DFT results

| Compound | Space group | System | Functional | Remark | Result |
|---|---|---|---|---|---|
| Fr2NiH3F | Fmm2 | - | r²SCAN | - | E_f -0.80 eV atom⁻¹ |
| YPd4Ga8 | I4/mmm, tetragonal | substitutional Sn impurity at the Ga site (14-fold site), 3.12% Sn | HSE | - | electronic density of states near the Fermi level (within about 0.4 eV) 0.274 states/eV per atom |
| SrSc2TiO6 | Pmn2_1, orthorhombic | neutral interstitial H, 40-atom cell, from the pure elements | SevenNet-l3i5 (machine-learned potential) | - | E_f 0.65 eV |
| ordered MoS0.5Se1.5 | Pmc2_1, orthorhombic | nanosheet, 1 layer | HSE06+D3 | doubtful | E_vac − E_CBM 3.93 eV |
| BaAu2GaSi | P4/nmm, tetragonal | (100) facet, 6.8 Å film | r2SCAN+SOC | doubtful: it includes the strain energy of another functional's geometry | surface energy σ 0.79 J m⁻² |
| CsAuH3 | I4/mmm, tetragonal | - | GGA-PBEsol | - | frequency of the lowest Γ-point optical mode (negative values denote imaginary frequencies) 33.82 cm⁻¹ |
| ZrMo2N3 | P63/mcm | - | r²SCAN | - | lattice parameter a 5.073 Å; lattice constant c 5.762 Å |
| CsCl-type ScAl | - | - | GGA-PBEsol | - | electronic density of states near the Fermi level (within about 0.4 eV) 0.505 states/eV per atom; isotropic shear modulus μ (Hill approximation) 45.78 GPa; E_VRH 115.9 GPa; stiffness matrix element C11 100.2 GPa; stiffness matrix element C12 73.49 GPa; stiffness matrix element C44 97.50 GPa |
| Ta4Nb4CN3 | P3m1, trigonal | neutral N vacancy (site 1 of 3), 48-atom cell, from the pure elements | r2SCAN+SOC | doubtful: it includes the strain energy of another functional's geometry | E_f 2.85 eV |
| NaAcFeH6 | P3m1, trigonal | neutral interstitial H, 27-atom cell | rSCAN | - | theoretical largest spacing between adjacent energy levels near the Fermi level 0.846 eV; theoretical E_gap (HOMO-LUMO) 0.000 eV |
| Fe2RhAu5Al4 | I4/mmm | - | GGA-PBEsol | doubtful: the cell and its end members may not have kept one structure | formation energy referenced to the P4/mmm phases of FeRh3Al2 and FeAu3Al2 -24.11 meV atom⁻¹ |
| Ruddlesden–Popper Ba3Sn2O7 | - | substitutional Cr impurity at the Sn site, 1 in 4 | GGA-PBEsol | - | M_tot per cell 2 μ_B; largest on-site spin moment 1.692 μ_B |
| Sc2BiS | R-3m, rhombohedral | (11-20) facet, 3.8 Å film | HLE17 | - | work function φ 4.42 eV |
| TlCdSbBr6 | P312, trigonal | (11-20) facet, 14.3 Å film | r²SCAN | - | E_vac − E_CBM 3.57 eV |
| Zr4CuC2N | R-3m, rhombohedral | - | SOGGA | doubtful: it includes the strain energy of another functional's geometry | E_f -0.96 eV atom⁻¹ |
| IrNi3 | P4/mmm | (110) surface, 5.5 Å film | HISS | - | theoretical band gap 0.00 eV |